| Formula | Space group | System | Functional | Remark | Result |
|---|---|---|---|---|---|
| KYS2 | R-3m | (11-20) surface, 6.1 Å film | r2SCAN+D3(BJ) | - | ionization energy 4.45 eV |
| GeS₂ | P4₂/nmc | 2D form, 3 layers | PBEsol+D3 | - | m_e* 0.23 m0 |
| Sb₂Cl₃I₃ | P31m | - | rSCAN | doubtful: it includes the strain energy of another functional's geometry | E_f -0.74 eV atom⁻¹ |
| Sb₄SeS₅ | Cm | - | PBE+D3(BJ) | - | average distance d_avg from S to the 3 nearest atoms 2.742 Å; average distance d_avg from Se to the 3 nearest atoms 2.782 Å |